{"formula": "rhombohedral lanthanum orthoferrite", "sg": "R-3c", "xc": "r2SCAN+U fit to orders, Monte Carlo", "Néel temperature T_N from a fit to the energies of magnetic orderings [K]": 642, "measured": "LaFeO3 (Pnma): Néel temperature = 750 K (approximate)"}
{"formula": "cobalt fluoride (CoF2)", "sg": "Pa-3", "xc": "r2SCAN+U", "net spin moment [μB/atom]": 0.00}
{"formula": "TaBS4", "sg": "I222", "xc": "hybrid DFT (HSE06)", "calculated minimum direct energy gap [eV]": 2.62}
{"formula": "Co2HfAl", "sg": "Fm-3m", "xc": "DFT (r2SCAN)", "calculated band gap [eV]": 0.00}